Calculations on the reaction SiHCl(g) + H* → SiH2Cl* (insertion in a surface bond) at a surface Si atom on H-covered Si(001)-2×1 (2.36 nm² cell) with transition-state theory on ωB97M-V//r²SCAN+rVV10 with a CCSD(T) cluster correction (remark: not checked against measurements) yield a log10 r (r in s⁻¹ per free site), from the gas phase at 1 Torr and 400 °C of 4.4, a log10 r (r in s⁻¹ per free site), from the gas phase at 1 Torr and 600 °C of 3.8, a log10 r (r in s⁻¹ per free site), from the gas phase at 1 Torr and 800 °C of 3.5, a log10 r (r in s⁻¹ per free site), from the gas phase at 1 Torr and 1000 °C of 3.3, a log k (base 10, s⁻¹) referenced to the adsorbed state, T = 400 °C of 11.0 and a log k (base 10, s⁻¹) referenced to the adsorbed state, T = 600 °C of 11.4.